First-principles data

[rev-vdW-DF2] hexagonal Ta5BGe3 (P6_3/mcm): density of states within about 0.4 eV of the Fermi level = 0.425 states/eV per atom
[HSE12] triclinic Au3Cu7 (P-1), neutral Cu antisite on the Au site (next to 2 Au and 10 Cu), 30-atom host supercell: density of states within about 0.4 eV of the Fermi level = 0.208 states/eV per atom
[DFT (LDA)] trigonal dipalladium silicide (P31m), Au replacing Pd (4-fold site), sublattice concentration 1/18: density of states within about 0.4 eV of the Fermi level = 0.184 states/eV per atom
[DFT (r2SCAN)] orthorhombic ordered V3W0.5Mo0.5 (Amm2): density of states within about 0.4 eV of the Fermi level = 1.238 states/eV per atom
[hybrid DFT (HSE06)] La2Y2LuP5 (C2/m): density of states within about 0.4 eV of the Fermi level = 0.054 states/eV per atom
[DFT (r2SCAN)] monoclinic MgTi5N6 (C2/m), Bi replacing Ti (site 1 of 3), sublattice concentration 1/15: density of states within about 0.4 eV of the Fermi level = 0.306 states/eV per atom
[DFT (PBEsol)] monoclinic Mg2RhAl4Ge2 (C2/m), neutral Al vacancy defect, 36-atom host supercell: density of states within about 0.4 eV of the Fermi level = 0.221 states/eV per atom
[DFT (r2SCAN)] monoclinic titanium (C2/m), Sc substitutional (site 1 of 2), sublattice concentration 1/36: density of states within about 0.4 eV of the Fermi level = 1.272 states/eV per atom
[DFT (r2SCAN)] hexagonal Ti2CuAl3 (P6_3/mmc): density of states within about 0.4 eV of the Fermi level = 0.531 states/eV per atom, spin polarisation near the Fermi level = -32.08 %, largest spin moment on one atom = 0.743 μB
[r2SCAN-L] hexagonal MgAu6In (P-6m2), neutral interstitial O, 24-atom host supercell: density of states within about 0.4 eV of the Fermi level = 0.287 states/eV per atom
[DFT (PBEsol)] tetragonal Sr2Ni4SnAs3 (P-4m2): density of states within about 0.4 eV of the Fermi level = 0.626 states/eV per atom
[r2SCAN+D3(BJ)] orthorhombic Mo3VSe8 (Pmm2): density of states within about 0.4 eV of the Fermi level = 0.325 states/eV per atom